First-principles data

compound; symmetry; system; functional; remark; result
single Ni adatom on 3% biaxially tensile-strained Au(111); -; -; transition-state theory on RPBE with r2SCAN+rVV10's prefactor; "not checked against measurements; functionals disagree on its spin; the prefactor is assumed, and may be tenfold off"; "rate per path of exchange with a surface atom (25 °C) 9e+10 s⁻¹; rate per path of exchange with a surface atom (100 °C) 1.9e+11 s⁻¹"
non-crystalline In–Ga–Zn oxide with [In]:[Ga]:[Zn] = 3:1:1; -; "Zn atom (bonded to 5 O; 3.93 Å from the defect) at an O vacancy (charge 0; the missing O was bonded to 2 In and 2 Zn; nearest metals In at 1.6 Å, In at 1.8 Å, Zn at 2.3 Å, Zn at 2.5 Å and Zn at 3.2 Å)"; r²SCAN; "not checked against measurements; a learned potential made the glass; includes a lasting rearrangement of the glass; with the core hole its sign may differ"; "initial-state Zn 1s binding-energy shift (relative to its element's mean in the defect-free film) 0.02 eV; initial-state Zn 1s binding-energy shift (relative to the same atom without the defect) 0.37 eV"
Mo; Im-3m, No. 229; Mg_Mo-O_i pair, 108-site supercell; PBEsol on rescaled r2SCAN geometries; "not checked against measurements; the interaction reaches far, so further shells and periodic images may matter; only an order of magnitude, with no vibrational entropy"; "log10 of the equilibrium pairing constant (the pairs' concentration over the product of the lone atoms', all per host atom, in dilute solution at 100 °C) 16.3; log10 of the equilibrium pairing constant (the pairs' concentration over the product of the lone atoms', all per host atom, in dilute solution at 400 °C) 9.2"
amorphous oxide of Ga and Zn in the atomic ratio 2:1; -; "Ga atom (bonded to 5 O; 3.30 Å from the defect) at interstitial H (charge -1; as H on metal; nearest metals Zn at 1.7 Å, Ga at 1.7 Å, Ga at 3.2 Å, Ga at 3.3 Å and Ga at 3.4 Å)"; r²SCAN; "not checked against measurements; a learned potential made the glass; usually not the lowest form at this charge; includes a lasting rearrangement of the glass; without the cell's charged background, about 0.2 eV higher per unit of positive charge; with the core hole its sign may differ"; "initial-state Ga 1s binding-energy shift (relative to its element's mean in the defect-free film) -0.09 eV; initial-state Ga 1s binding-energy shift (relative to the same atom without the defect) -0.13 eV"
reaction Co(Me-amd)2* + H* → Co(Me-amd)* + HMe-amd* on Co/Si-terminated CoSi2(110); -; HMe-amd: N,N'-dimethylacetamidine, Me-amd: N,N'-dimethylacetamidinate; harmonic transition-state theory on r2SCAN+rVV10//rev-vdW-DF2; "the same calculation in rev-vdW-DF2 missed its lab check on barriers; the saddle is only one stage's, and another may be higher; DFT didn't follow the whole path"; "log10 of the forward rate constant in s⁻¹ (200 °C, per site at unit coverages) 0.0; log10 of the forward rate constant in s⁻¹ (300 °C, per site at unit coverages) 2.3; log10 of the forward rate constant in s⁻¹ (400 °C, per site at unit coverages) 4.0; log10 of the backward rate constant in s⁻¹ (300 °C, per site at unit coverages) -16.1"
Ga1 In1 O4 Zn1; P2/m, No. 10; substitutional tin impurity at the gallium site next to zinc on the gallium site, Ga and Zn ordered in rows, charge +1, spin 1/2, about C1 symmetry, nucleus: Zn with 4 O at 1.95 to 2.11 Å, part of the defect, 2.11 Å from the atom with the most spin; HSE; -; "quadrupole coupling eQVzz/h of ⁶⁷Zn 21.4 MHz; field-gradient asymmetry η 0.28; net spin on the atom (in its Voronoi cell) -0.003 electrons; net s spin on the atom (in its PAW sphere) -0.003 electrons; net p spin on the atom (in its PAW sphere) -0.004 electrons; net d spin on the atom (in its PAW sphere) 0.005 electrons"
V_N–H pair near the SiO2/GaN(1-100) heterointerface; -; 0.5 Å into the GaN from interface 1; r²SCAN; "one site in one model; includes a wider rearrangement of the stack; its depth differs with its charge; the same calculation in HSE06 missed its lab check"; "transition level above valence band of GaN (+2/+1) 1.72 eV; transition level above valence band of GaN (+1/0) 1.91 eV"
initially bare α-MoO3(010), after adsorbing 10.8 HF per nm²; -; 1.29 nm² cell; r2SCAN+rVV10; "a rebuilt layer, which a real surface needn't reach; the slab may be too thin"; "mean Bader charge before the modification (lifted surface O bonded to 3 H of the added atoms) -0.83 e; mean Bader charge after the modification (lifted surface O bonded to 3 H of the added atoms) -1.25 e"
a 6-atom Zn cluster on bare InP(110); -; lowest form found, unreacted with the surface; r2SCAN+rVV10; "this method missed its lab check; the flat form isn't level"; "energy per atom relative to the bulk metal 0.50 eV; binding energy per atom against free atoms (positive if bound) 1.18 eV; energy to split into adsorbed clusters of 4 and 2 atoms 0.61 eV; energy to split into adsorbed clusters of 3 and 3 atoms 0.06 eV"
3C-SiC; F-43m; Be on Si's site, 3C polytype, charge 0, spin 1, about C2v symmetry, nucleus: C with 4 Si at 1.89 to 1.90 Å, 3.0 Å from the atom with the most spin, mean of 2 alike; HSE; -; "isotropic ¹³C hyperfine coupling a 5.52 MHz; axial ¹³C hyperfine coupling b (A∥ = a + 2b) 2.74 MHz; net spin on the atom (in its Voronoi cell) 0.049 electrons; net s spin on the atom (in its PAW sphere) 0.003 electrons; net p spin on the atom (in its PAW sphere) 0.029 electrons"
the reactant complex of the gas-phase protolysis MoOCl2F2 + HF → MoOClF3 + HCl; -; singlet; ωB97X-D3(BJ); -; "entropy at 298 K and 1 bar relative to the separated reactants -121.2 J/(mol K); total Hirshfeld charge on the first reactant's atoms -0.09 e"
interstitial O near the interface of amorphous HfO2 on amorphous In2O3; -; 3.0 Å into the amorphous HfO2 from interface 2, bonded to 3 Hf + 1 O at charge 0, bonded to 3 Hf at charge -2; HSE; "one site in one model; one charge is only metastable; this method missed its lab check; includes rebonding"; mass-weighted displacement ΔQ between the charge states (0/-1) 6.5 amu^½ Å